First-principles data

Task: estimate the r2SCAN+U result for Ni2InGaO5 (P21/c).
Answer: magnetic moment per atom 0.00 Bohr magnetons per atom

Task: estimate the DFT (r2SCAN) result for Ag2Ir2O5 (Cmc21).
Answer: magnetic moment per atom 0.08 Bohr magnetons per atom

Task: estimate the DFT (r2SCAN) result for DyPtAu (Pnma) (remark: 4f moments left out).
Answer: magnetic moment per atom 0.00 Bohr magnetons per atom

Task: estimate the r2SCAN+U result for Cr2O(SO4)2 (C2/c, #15).
Answer: magnetic moment per atom 0.00 Bohr magnetons per atom

Task: estimate the r2SCAN+rVV10 result for SrY3HfN5 (P2_1/m, #11).
Answer: magnetic moment per atom 0.00 Bohr magnetons per atom

Task: estimate the DFT (r2SCAN) result for CrOsO4 (Pnc2, #30).
Answer: magnetic moment per atom 0.00 Bohr magnetons per atom

Task: estimate the DFT (r2SCAN) result for CaMo4Au2 (P4mm, #99).
Answer: magnetic moment per atom 0.00 Bohr magnetons per atom

Q: What does r2SCAN+rVV10 give for NbVS4 (Pmma, #51) (remark: the magnetic order is undecided)?
A: The magnetic moment per atom is 0.30 Bohr magnetons per atom.